First-principles data

Task: estimate the r2SCAN+rVV10 result for an orthorhombic (Pca2_1) Hf₀.₅Zr₀.₅O₂(001) ferroelectric capacitor with N-terminated TiN(111) electrodes at zero bias (8 cation planes thick, ordered alloy, rock-salt TiN strained to fit the film, abrupt single-domain model, polarization counted from cubic fluorite, with 1 O added for each outermost cation at its top interface, polarized toward the top interface) (remark: not checked against measurements; an electrode reconstructed).
Answer: E_⊥ in the film (normal to the film plane, negative if opposing P) 0.7 MV/cm

Q: What does PBEsol on r2SCAN+rVV10 geometries give for tetragonal (P4mm) KNbO₃(001) sandwiched between short-circuited Pt(001) electrodes (16 cation planes, NbO₂/KO terminated (bottom/top), fcc Pt electrodes strained to the film, abrupt monodomain model, P pointing toward the top interface) (remark: not checked against measurements; a band edge is near the Fermi level in r2SCAN+rVV10, so carriers may spill into the film)?
A: The E_⊥ in the film (normal to the film plane, negative if opposing P) is -0.1 MV/cm.

Q: What does LDA on r2SCAN+rVV10 geometries give for a wurtzite Al₀.₆₇Sc₀.₃₃N(0001) film sandwiched between Ti-terminated TiN(111) electrodes under short-circuit conditions (8 cation planes thick, ordered alloy with zigzag chains of the rarer cation, rock-salt TiN strained to fit the film, abrupt single-domain model, with Sc in place of all the outermost cations at its top interface, polarized toward the top interface) (remark: not checked against measurements; the electrode is strained by up to 5.6%)?
A: The E_⊥ in the film (normal to the film plane, negative if opposing P) is 4.2 MV/cm.

Task: estimate the r2SCAN+rVV10 result for a shorted capacitor of polar (Pca21) ZrO2 (001) between Hf(0001) electrodes (8 cation planes thick, hcp Hf strained to fit the film, abrupt single-domain model, polarization counted from cubic fluorite) (remark: not checked against measurements).
Answer: E_⊥ in the film (normal to the film plane, negative if opposing P) -0.8 MV/cm

Task: estimate the LDA on r2SCAN+rVV10 geometries result for a Pca2_1 Hf₀.₅Zr₀.₅O₂(001) ferroelectric capacitor with IrAl(110) top and bottom electrodes in short circuit (monodomain ordered-alloy ferroelectric 8 cation layers thick, CsCl-type IrAl constrained to its in-plane lattice, abrupt interfaces, polarization with respect to Fm-3m fluorite) (remark: not checked against measurements).
Answer: E_⊥ in the film (normal to the film plane, negative if opposing P) 1.6 MV/cm

Q: What does PBEsol on r2SCAN+rVV10 geometries give for a parallel-plate capacitor of wurtzite-type Al₀.₆₇Sc₀.₃₃N(0001) with both Mo(110) plates grounded (8 cation planes thick, ordered alloy with zigzag chains of the rarer cation, bcc Mo strained to fit the film, abrupt single-domain model, with Hf in place of all the outermost cations at its top interface, polarized away from the top interface) (remark: not checked against measurements)?
A: The E_⊥ in the film (normal to the film plane, negative if opposing P) is 2.4 MV/cm.

Task: estimate the r2SCAN+rVV10 result for an MFM capacitor of tetragonal (P4mm) PbZr₀.₅Ti₀.₅O₃ (001) with its Rh-terminated RhAl(001) top and bottom electrodes shorted (16 cation planes thick, ending in (Zr,Ti)O2 below and PbO above, ordered alloy, CsCl-type RhAl strained to fit the film, abrupt single-domain model, polarized away from the top interface) (remark: not checked against measurements; the electrode is strained by up to 5.2%; a band edge is near the Fermi level in r2SCAN+rVV10, so carriers may spill into the film).
Answer: E_⊥ in the film (normal to the film plane, negative if opposing P) -5.1 MV/cm

Task: estimate the TASK on r2SCAN+rVV10 geometries result for tetragonal (P4mm) PbTiO₃(001) sandwiched between short-circuited Ir(001) electrodes (16 cation planes, lower termination TiO₂, upper termination PbO, face-centered cubic Ir epitaxially strained to the film, no intermixing, single domain, P toward the lower interface) (remark: not checked against measurements; carriers spilled into the film in r2SCAN+rVV10, so barriers and fields reflect a pinned band edge, not the interface).
Answer: E_⊥ in the film (normal to the film plane, negative if opposing P) -4.7 MV/cm

Q: What does TASK on r2SCAN+rVV10 geometries give for a shorted capacitor of tetragonal (P42/nmc) Hf0.5Zr0.5O2 (100) between O-ended IrO2(100) electrodes (8 cation planes thick, ordered alloy, clamped to the polar phase's lattice, pseudocubic indices, fourfold axis in the plane along the polar phase's long axis, rutile IrO2 strained to fit the film, abrupt single-domain model) (remark: not checked against measurements; an electrode reconstructed)?
A: The out-of-plane E-field magnitude inside the film is 0.0 MV/cm.

Task: estimate the LDA on r2SCAN+rVV10 geometries result for the short-circuited W(110)/Pca2_1-Hf₀.₅Zr₀.₅O₂(001)/W(110) heterostructure (8 cation planes, ordered cation sublattice, film's in-plane lattice imposed on bcc W, abrupt monodomain model, top interface with Y on all outermost cation sites and a deficit of 1/2 O per such site, P (from cubic fluorite) pointing toward the bottom interface) (remark: not checked against measurements).
Answer: E_⊥ in the film (normal to the film plane, negative if opposing P) -3.0 MV/cm

Q: What does r2SCAN+rVV10 give for the Ru(0001)/w-AlN(0001)/Ru(0001) junction in short circuit (8 cation planes thick, hcp Ru strained to fit the film, abrupt single-domain model, with 1 N added for each outermost cation at its top interface, polarized toward the top interface) (remark: not checked against measurements)?
A: The E_⊥ in the film (normal to the film plane, negative if opposing P) is 0.5 MV/cm.

Q: What does LDA on r2SCAN+rVV10 geometries give for a wurtzite ZnO(0001) film sandwiched between Ti-terminated TiC(111) electrodes under short-circuit conditions (8 cation layers thick, rock-salt TiC strained to match the film, single domain) (remark: not checked against measurements; the electrode is strained by up to 5.7%; an interface reacted; sensitive to the k-mesh; a band edge is near the Fermi level in r2SCAN+rVV10, so carriers may spill into the film)?
A: The E_⊥ in the film (normal to the film plane, negative if opposing P) is 7.8 MV/cm.

Q: What does RPBE on r2SCAN+rVV10 geometries give for an orthorhombic (Pca2_1) HfO₂(001) ferroelectric capacitor with Ti-terminated TiN(111) electrodes at zero bias (8 cation planes thick, rock-salt TiN strained to fit the film, abrupt single-domain model, polarization counted from cubic fluorite, with 1/2 O added for each outermost cation at its top interface, polarized toward the top interface) (remark: not checked against measurements)?
A: The E_⊥ in the film (normal to the film plane, negative if opposing P) is -1.0 MV/cm.

Task: estimate the PBEsol on r2SCAN+rVV10 geometries result for a wurtzite Ga₀.₆₇Sc₀.₃₃N(0001) film sandwiched between Ni-terminated NiAl(001) electrodes under short-circuit conditions (t = 8 cation layers, ordered zigzag chains of minority cations, NiAl (CsCl type) strained to film, monodomain, abrupt interfaces) (remark: not checked against measurements).
Answer: E_⊥ in the film (normal to the film plane, negative if opposing P) -2.1 MV/cm

Q: What does r2SCAN+rVV10 give for a parallel-plate capacitor of wurtzite-type Al₀.₆₇Sc₀.₃₃N(0001) with both Pt(111) plates grounded (8 cation planes thick, ordered alloy with zigzag chains of the rarer cation, fcc Pt strained to fit the film, single domain, with 1/3 F added for each outermost cation at its top interface, polarized away from the top interface) (remark: not checked against measurements; an interface reacted)?
A: The E_⊥ in the film (normal to the film plane, negative if opposing P) is 0.8 MV/cm.

Q: What does r2SCAN+rVV10 give for a shorted capacitor of polar (Pca21) Hf0.5Zr0.5O2 (001) on Ti-ended TiN(111) and under Mo(110) (8 cation planes thick, ordered alloy, rock-salt TiN and bcc Mo strained to fit the film, abrupt single-domain model, polarization counted from cubic fluorite, polarized toward the top interface) (remark: not checked against measurements)?
A: The E_⊥ in the film (normal to the film plane, negative if opposing P) is 3.4 MV/cm.

Q: What does RPBE on r2SCAN+rVV10 geometries give for the SrMoO₃(001)/BaTiO₃(001)/SrRuO₃(001) stack, listed top to bottom, with both electrodes SrO-terminated and tetragonal P4mm BaTiO₃, short-circuited (17 cation planes thick, ending in TiO2, cubic perovskite SrRuO3 and cubic perovskite SrMoO3 strained to fit the film, abrupt single-domain model, polarized away from the top interface, reached by spontaneous reversal from the opposite polarity) (remark: not checked against measurements; sensitive to the k-mesh; sensitive to spin; a band edge is near the Fermi level in r2SCAN+rVV10, so carriers may spill into the film)?
A: The E_⊥ in the film (normal to the film plane, negative if opposing P) is -0.7 MV/cm.

Task: estimate the PBEsol on r2SCAN+rVV10 geometries result for a wurtzite AlN(0001) film sandwiched between Ti-terminated TiN(111) electrodes under short-circuit conditions (8 cation planes thick, rock-salt TiN strained to fit the film, abrupt single-domain model, with 1/3 N removed for each outermost cation at its top interface, polarized toward the top interface) (remark: not checked against measurements; sensitive to spin).
Answer: E_⊥ in the film (normal to the film plane, negative if opposing P) -1.8 MV/cm

Task: estimate the LDA on r2SCAN+rVV10 geometries result for a shorted capacitor of polar (Pca21) Hf0.5Zr0.5O2 (001) between B-ended TiB2(0001) electrodes (8 cation planes thick, ordered alloy, AlB2-type TiB2 strained to fit the film, abrupt single-domain model, polarization counted from cubic fluorite) (remark: not checked against measurements).
Answer: E_⊥ in the film (normal to the film plane, negative if opposing P) 5.4 MV/cm

Q: What does TASK on r2SCAN+rVV10 geometries give for an orthorhombic (Pca2_1) ZrO₂(001) ferroelectric capacitor with Ti-terminated TiN(111) electrodes at zero bias (8 cation planes thick, rock-salt TiN strained to fit the film, abrupt single-domain model, polarization counted from cubic fluorite, with 1/2 O removed and 1/2 F added for each outermost cation at its top interface, polarized toward the top interface) (remark: not checked against measurements)?
A: The E_⊥ in the film (normal to the film plane, negative if opposing P) is -1.3 MV/cm.

Q: What does LDA on r2SCAN+rVV10 geometries give for a shorted capacitor of polar (Pca21) ZrO2 (001) between Mo(110) electrodes (8 cation planes thick, bcc Mo strained to fit the film, abrupt single-domain model, polarization counted from cubic fluorite, with 1/2 O removed and 1/2 N added for each outermost cation at its top interface, polarized toward the top interface) (remark: not checked against measurements)?
A: The E_⊥ in the film (normal to the film plane, negative if opposing P) is -3.4 MV/cm.

Task: estimate the RPBE on r2SCAN+rVV10 geometries result for a shorted capacitor of wurtzite Al0.86B0.14N (0001) between W-ended WN(0001) electrodes (8 cation planes thick, ordered alloy with zigzag chains of the rarer cation, NiAs-type WN strained to fit the film, single domain) (remark: not checked against measurements; the electrode is strained by up to 5.5%; an interface reacted).
Answer: E_⊥ in the film (normal to the film plane, negative if opposing P) 1.8 MV/cm

Task: estimate the TASK on r2SCAN+rVV10 geometries result for an orthorhombic (Pca2_1) HfO₂(001) ferroelectric capacitor with Ti-terminated TiC(111) electrodes at zero bias (8 cation monolayers, rocksalt TiC epitaxially strained to the ferroelectric, atomically sharp interfaces, monodomain, P referenced to the Fm-3m fluorite phase) (remark: not checked against measurements; the film became distorted at an interface).
Answer: E_⊥ in the film (normal to the film plane, negative if opposing P) -3.8 MV/cm

Q: What does r2SCAN+rVV10 give for a parallel-plate capacitor of wurtzite-type Al₀.₈₆B₀.₁₄N(0001) with both Ir(111) plates grounded (8 cation layers, ordered zigzag chains of the minority cation, mismatch taken up by straining the fcc Ir, abrupt interfaces, no domain walls) (remark: not checked against measurements)?
A: The E_⊥ in the film (normal to the film plane, negative if opposing P) is -4.1 MV/cm.

Task: estimate the r2SCAN+rVV10 result for the short-circuited Mo(110)/Pca2_1-Hf₀.₅Zr₀.₅O₂(001)/Mo(110) heterostructure (8-cation-plane ordered alloy film, Mo (bcc) strained to match, abrupt contacts, up-polarized single-domain state, P vs. cubic fluorite, top contact with 1/2 added H per terminal cation) (remark: not checked against measurements).
Answer: E_⊥ in the film (normal to the film plane, negative if opposing P) 1.7 MV/cm

Q: What does RPBE on r2SCAN+rVV10 geometries give for tetragonal (P4mm) KNbO₃(001) sandwiched between short-circuited V(001) electrodes (16 cation planes thick, ending in NbO2 below and KO above, bcc V strained to fit the film, abrupt single-domain model, polarized away from the top interface, reached by spontaneous reversal from the opposite polarity) (remark: not checked against measurements; the electrode is strained by up to 5.8%; sensitive to the k-mesh; carriers spilled into the film in r2SCAN+rVV10, so barriers and fields reflect a pinned band edge, not the interface)?
A: The E_⊥ in the film (normal to the film plane, negative if opposing P) is 0.5 MV/cm.

Task: estimate the PBEsol on r2SCAN+rVV10 geometries result for a short-circuited capacitor of (100)-oriented tetragonal HfO₂ (space group P42/nmc) with (110)-oriented iridium electrodes (d = 8 cation planes, strain-clamped to the polar phase, pseudocubic (pc) setting, in-plane 4-fold axis along the polar phase's long axis, fcc Ir coherently strained to it, sharp single-domain model) (remark: not checked against measurements).
Answer: out-of-plane E-field magnitude inside the film 0.2 MV/cm

Task: estimate the PBEsol on r2SCAN+rVV10 geometries result for tetragonal (P4mm) BaTiO₃(001) sandwiched between short-circuited Pt(001) electrodes (17 cation planes, TiO₂-terminated, fcc Pt strained to the film, abrupt single-domain model, Al in place of all the outermost cations at the top interface, polarized toward the top interface) (remark: not checked against measurements; carriers spilled into the film in r2SCAN+rVV10, so barriers and fields reflect a pinned band edge, not the interface).
Answer: E_⊥ in the film (normal to the film plane, negative if opposing P) -1.5 MV/cm

Task: estimate the r2SCAN+rVV10 result for wurtzite Ga₀.₆₇Sc₀.₃₃N(0001) sandwiched between short-circuited B-terminated ZrB₂(0001) electrodes (t = 8 cation layers, ordered zigzag chains of minority cations, ZrB₂ (AlB₂ type) strained to film, monodomain, abrupt interfaces) (remark: not checked against measurements).
Answer: E_⊥ in the film (normal to the film plane, negative if opposing P) 5.4 MV/cm

Q: What does PBEsol on r2SCAN+rVV10 geometries give for a ZrO₂(100) thin-film capacitor (tetragonal P42/nmc polymorph) with Ta-terminated TaN(111) electrodes at zero bias (short circuit) (8 cation monolayers, lattice of the polar phase, pc indices, fourfold axis in the plane, pointing along the polar phase's long axis, NaCl-structure TaN pseudomorphically strained to the film, abrupt interfaces, one domain) (remark: not checked against measurements; an electrode reconstructed; a band edge may be pinned at the Fermi level)?
A: The out-of-plane E-field magnitude inside the film is 1.0 MV/cm.

Task: estimate the LDA on r2SCAN+rVV10 geometries result for the short-circuited Ag(111)/Pca2_1-HfO₂(001)/Ag(111) heterostructure (8 cation layers thick, fcc Ag strained to match the film, abrupt interfaces, single domain, polarization referenced to cubic fluorite) (remark: not checked against measurements).
Answer: E_⊥ in the film (normal to the film plane, negative if opposing P) -0.4 MV/cm

Task: estimate the r2SCAN+rVV10 result for a shorted capacitor of monoclinic (P21/c) HfO2 (001) between RuAl(110) electrodes (8 cation planes thick, clamped to the polar phase's lattice, twofold axis a along the polar phase's long axis, CsCl-type RuAl strained to fit the film, abrupt single-domain model) (remark: not checked against measurements).
Answer: out-of-plane E-field magnitude inside the film 0.3 MV/cm